Calculated properties

| Compound | Space group | Method | Strongest Raman line [cm-1] | Strongest Raman line percent of area | Strongest Raman line efficiency [×10⁻⁹ per cm per sr] | Total Raman efficiency [×10⁻⁹ per cm per sr] | Mean electronic permittivity | lab value |
|---|---|---|---|---|---|---|---|---|
| KLaGeSe4 | P2_1, monoclinic | r2SCAN+rVV10 and r2SCAN | 216 | 47 | 2500 | 5300 | 5.34 | - |
| BSeF | R3m, rhombohedral | r2SCAN+rVV10 and r2SCAN | 413 | 49 | 390 | 800 | 4.46 | - |
| MoS2 | P-6m2 | r2SCAN+rVV10 and r2SCAN | 415 | 39 | 1300 | 3500 | 11.16 | MoS2 (2H, P63/mmc): electronic permittivity 15.2 (in the basal plane, infrared reflectivity) |
| TlSbP2S6 | P2_1, monoclinic | r2SCAN+rVV10 and r2SCAN | 289 | 9 | 1500 | 17000 | 6.62 | - |
| AsPO4 | Pnma, orthorhombic | r2SCAN+rVV10 and r2SCAN | 580 | 19 | 120 | 640 | 3.24 | - |
| Zr7O11N2 | P1, triclinic | r²SCAN | 106 | 5 | 63 | 1400 | 5.54 | - |
| beryllium hypophosphite | P4_12_12, tetragonal | r2SCAN+rVV10 and r2SCAN | 2449 | 27 | 110 | 430 | 2.46 | - |
| Ag2GaBSe4 | I-4 | r²SCAN | 180 | 42 | 3400 | 8200 | 7.96 | - |
| Sr10O(PO4)6 | P3, trigonal | r²SCAN | 946 | 17 | 28 | 170 | 2.78 | - |
| MgBeSe2 | Cm, monoclinic | r²SCAN | 180 | 34 | 86 | 250 | 4.94 | - |
| ZnInAlTe3Se | P1, triclinic | r2SCAN+rVV10 and r2SCAN | 112 | 46 | 8200 | 18000 | 7.76 | - |
| K2SrCdSb2 | Pmc2_1, orthorhombic | r2SCAN+rVV10 and r2SCAN | 78 | 14 | 1000 | 7300 | 8.62 | - |
| InGaO3 II | - | r²SCAN | 643 | 48 | 20 | 43 | 4.09 | - |
| SrSn2O3 | Pcca | r2SCAN+rVV10 and r2SCAN | 122 | 27 | 370 | 1400 | 3.92 | - |
| BaCu2HfS4 | I222, orthorhombic | r²SCAN | 359 | 46 | 1500 | 3200 | 5.89 | - |
| As2S5 | Fdd2 | r2SCAN+rVV10 and r2SCAN | 176 | 17 | 1600 | 9100 | 5.39 | - |
| andalusite-type Al2GeO5 | - | r²SCAN | 856 | 25 | 33 | 140 | 2.85 | - |
| B3AsO6 | C2, monoclinic | r²SCAN | 614 | 25 | 77 | 310 | 3.06 | - |
| Cd4TeSe3 | Pmm2, orthorhombic | r2SCAN+rVV10 and r2SCAN | 105 | 27 | 180 | 650 | 6.85 | - |
| Sr2MgP2 | Cmc2_1, orthorhombic | r2SCAN+rVV10 and r2SCAN | 114 | 30 | 330 | 1100 | 6.87 | - |
| CuGa5S8 | P-42m, tetragonal | r²SCAN | 392 | 24 | 1300 | 5400 | 6.15 | - |
| Bi2ZnO4 | C2/m, monoclinic | r2SCAN+rVV10 and r2SCAN | 144 | 25 | 750 | 3100 | 5.48 | - |
| BaSrSeS | R3m | r2SCAN+rVV10 and r2SCAN | 205 | 31 | 13 | 41 | 4.60 | - |
| AgScP2Se6 | P-31c, trigonal | r2SCAN+rVV10 and r2SCAN | 218 | 44 | 7400 | 17000 | 7.61 | - |